Calculated properties

PBEsol predicts that Si: the Si(001) surface with 6 O added, structure a5d0bf has a relative energy (starting structure = 0) of -1.05 eV. PBEsol predicts that HfO2: monoclinic HfO2 with 1 C and 1 F added, and 3 O removed, in charge state −1, structure 7f0ef7 has a relative energy (starting structure = 0) of -0.76 eV.